Crystal & System & Theory & Remark & Initial-state In 1s binding-energy shift (relative to its element's mean in the defect-free film) [eV] & Initial-state In 1s binding-energy shift (relative to the same atom without the defect) [eV] \\
\hline
amorphous In-Ga-Zn-O (In:Ga:Zn = 4:1:1) & In atom (bonded to 6 O; 3.64 Å from the defect) at an O vacancy (charge +2; the missing O was bonded to 4 In; nearest metals In at 2.0 Å, In at 2.6 Å, In at 2.6 Å, In at 2.7 Å and In at 3.6 Å) & r2SCAN meta-GGA & not checked against measurements; a learned potential made the glass; includes a lasting rearrangement of the glass; without the cell's charged background, about 0.2 eV higher per unit of positive charge; with the core hole its sign may differ & -0.05 & 0.08 \\